[rev-vdW-DF2] AlH(CH3)2* → AlH(CH3)* + CH3* on F-precovered, Al-terminated RuAl(100) (13.0 F/nm²), 1.07 nm² surface supercell (remark: this method missed its lab check on clean surfaces' barriers; the barrier may be too high, as the path starts above the reactants' lowest state; the saddle has no imaginary mode on a rigid slab; the surface itself rearranges; the layer rearranges into a higher form than its reference, and a lower one may exist; any barrier to entering the layer is left out; the saddle is mainly another motion than the bond's breaking): energy of the transition state relative to the gas-phase reactant = -0.51 eV
[RPBE//rev-vdW-DF2] Rh(111) surface step HCHO(a) → HCO(a) + H(a) (1.9 MeCp/nm² preadsorbed), 1.57 nm² surface supercell (remark: any barrier to entering the layer is left out): energy of the transition state relative to the gas-phase reactant = -0.12 eV
[rev-vdW-DF2] the reaction Ir(acac)(CO)2* → Ir(CO)2* + acac* on Ir(211) precovered with 7.7 O per nm², 1.82 nm² cell, acac: acetylacetonate (remark: this method missed its lab check on clean surfaces' barriers): energy of the transition state relative to the gas-phase reactant = -0.60 eV, energy of the transition state less that on the clean surface, both relative to the gas = 3.70 eV
[r2SCAN+rVV10//rev-vdW-DF2] reaction RuCl2(CO)3* → RuCl2(CO)2* + CO* on Ru/Si-terminated CsCl-type RuSi(110) precovered with 6.2 CH3 per nm², 0.97 nm² surface supercell (remark: the same calculation in rev-vdW-DF2 missed its lab check on clean surfaces' barriers; the surface itself rearranges; the layer rearranges into a higher form than its reference, and a lower one may exist): energy of the transition state relative to the gas-phase reactant = -1.47 eV, energy of the transition state less that on the clean surface, both relative to the gas = 1.42 eV
[rev-vdW-DF2] the reaction SiH3N(CH3)2* → SiH2N(CH3)2* + H* on Si-terminated TaSi2(10-12) precovered with 7.9 CH3O per nm², 1.53 nm² cell (remark: this method missed its lab check on clean surfaces' barriers; the layer has a lower arrangement that the search missed; the surface itself rearranges; counts from the reactant's rearranged layer; the top may be too high, as its layer is in a higher form than the reactant's; the search may have missed a lower arrangement of the layer; may include a further rebuilding of the surface): energy of the transition state relative to the gas-phase reactant = 0.74 eV
[optB88-vdW//rev-vdW-DF2] surface step SiH3N(CH3)2* → N(CH3)2* + SiH3* on Si-terminated tetragonal MoSi2(112) with a preadsorbed Mo coverage of 19.4 nm⁻², 1.24 nm² surface supercell (remark: the same calculation in rev-vdW-DF2 missed its lab check on clean surfaces' barriers; the barrier may be too high, as the path starts above the reactants' lowest state; the surface itself rearranges; the layer rearranges into a higher form than its reference, and a lower one may exist): energy of the transition state relative to the gas-phase reactant = -2.19 eV
[optB88-vdW//rev-vdW-DF2] the reaction Co(CH2CHCH2)(CO)3* → Co(CH2CHCH2)(CO)2* + CO* on Co/Si-terminated CoSi(100) precovered with 15.4 H per nm², 1.56 nm² cell (remark: the same calculation in rev-vdW-DF2 missed its lab check on clean surfaces' barriers): energy of the transition state relative to the gas-phase reactant = -0.47 eV
[optB88-vdW//rev-vdW-DF2] reaction AlH3(N(CH3)3)* → AlH2(N(CH3)3)* + H* on Mo(110) precovered with 3.6 N(CH3)2 per nm², 1.12 nm² surface supercell (remark: the same calculation in rev-vdW-DF2 missed its lab check on clean surfaces' barriers; the layer rearranges into a higher form than its reference, and a lower one may exist): energy of the transition state relative to the gas-phase reactant = -2.15 eV, energy of the transition state less that on the clean surface, both relative to the gas = 1.18 eV
[RPBE//rev-vdW-DF2] the reaction CH3CH2OH* → CH3CH2O* + H* on Ru(0001) precovered with 5.9 Cl per nm², 1.02 nm² cell (remark: any barrier to entering the layer is left out): energy of the transition state relative to the gas-phase reactant = 0.90 eV
[RPBE//rev-vdW-DF2] the reaction AlI3* → AlI2* + I* on Al/Sc-terminated Al3Sc(111) precovered with 4.3 N(CH3)2 per nm², 1.16 nm² cell (remark: the layer rearranges into a higher form than its reference, and a lower one may exist; any barrier to entering the layer is left out): energy of the transition state relative to the gas-phase reactant = 1.45 eV
[rev-vdW-DF2] Al(CH3)3* dissociation into Al(CH3)2* and CH3* on Pt(111) (remark: this method missed its lab check; a reactant or product has no intact minimum; further bonds break past the saddle): energy of the transition state relative to the gas-phase reactant = -2.68 eV
[r2SCAN+rVV10//rev-vdW-DF2] HCl* → Cl* + H* step on Si-terminated NbSi2(10-12) carrying a preadsorbed chlorine density of 5.2 per nm², 1.53 nm² surface supercell (remark: the same calculation in rev-vdW-DF2 missed its lab check on clean surfaces' barriers; any barrier to entering the layer is left out): energy of the transition state relative to the gas-phase reactant = -0.04 eV
[RPBE//rev-vdW-DF2] SiH3Cl* → SiH3* + Cl* on NiSi2(111), Si-terminated, 7.8 CO nm⁻² precoverage, 1.15 nm² surface supercell (remark: the layer has a lower arrangement that the search missed; the surface itself rearranges; counts from the reactant's rearranged layer; the top may be too high, as its layer is in a higher form than the reactant's; the layer is metastable): energy of the transition state relative to the gas-phase reactant = 1.47 eV
[RPBE//rev-vdW-DF2] dissociation of adsorbed IrCl(CO)3 into adsorbed Ir(CO)3 and Cl on Al/Ir-terminated IrAl(110) at a preadsorbed Ir coverage of 15.6 nm⁻², 1.02 nm² surface supercell: energy of the transition state relative to the gas-phase reactant = -2.24 eV
[rev-vdW-DF2] the reaction Ti(N(CH3)2)3(Cp)* → Ti(N(CH3)2)2(Cp)* + N(CH3)2* on Si-terminated C54-TiSi2(111) precovered with 17.6 Ti per nm², 1.82 nm² cell (remark: this method missed its lab check on clean surfaces' barriers; the surface itself rearranges): energy of the transition state relative to the gas-phase reactant = -3.04 eV
[rev-vdW-DF2] SiH3N(CH3)2* → N(CH3)2* + SiH3* step on a mixed Ni/Si-terminated NiSi(111) slab carrying 2.6 co-adsorbed PF3 per nm², 1.16 nm² surface supercell (remark: this method missed its lab check on clean surfaces' barriers; the saddle has no imaginary mode on a rigid slab; the layer rearranges into a higher form than its reference, and a lower one may exist): energy of the transition state relative to the gas-phase reactant = -0.92 eV